First-principles data

amorphous InGaZnO4, Zn atom (bonded to 3 O and 1 H; to 4 O without the defect; 1.69 Å from the defect) at an O vacancy holding two H (charge 0; as two H on metals; the missing O was bonded to 3 In and 1 Ga; nearest metals Ga at 1.7 Å, In at 2.1 Å, In at 2.3 Å, In at 2.6 Å and Zn at 3.4 Å) by LAK on r2SCAN geometries (remark: such values missed their lab check; a learned potential made the glass) → ⁶⁷Zn quadrupole coupling constant (C_Q) 16.7 MHz